First-principles data

DFT-PBEsol run on W in Im-3m, randomly placed interstitial H atoms, 12.0 per 100 lattice sites finished: root-mean-square displacement of the atoms from their lattice sites = 0.06 Å, largest principal strain against the perfect crystal at equal volume (in any cell, uncertain by up to 2 points) = 0.1 %, mean number of W neighbors of an interstitial = 4
DD-PBE0 on HSE06 geometries run on 4H-SiC in P6_3mc, No. 186, Fe in an interstitial position (Fe_i), 4H polytype, charge 0, spin 1, about C3v symmetry, nucleus: Si with 4 C at 1.85 to 2.05 Å and 1 Fe at 2.21 Å, 2.21 Å from the atom with the most spin, mean of 3 alike finished: net spin on the atom (in its Voronoi cell) = 0.012 electrons